## Mo in Im-3m, pair of substitutional Al and S atoms on the Mo sublattice, 108 atoms in the defect-free supercell
r2SCAN results
remark: this method missed its lab check on indium's pairs in Cu and Ag; may not be converged with the k-mesh
binding energy Eb in the most energetically favorable arrangement identified (positive values indicate attraction): 0.032 eV

## Ru in P6_3/mmc, Cu_Ru-B_i pair, 4.49 Å pair in a 96-site cell, 1 host atom common to both first shells, B–Ru coordination number 6
PBEsol on rescaled r2SCAN geometries results
remark: not checked against measurements
pair binding energy (positive when binding is favorable): 0.043 eV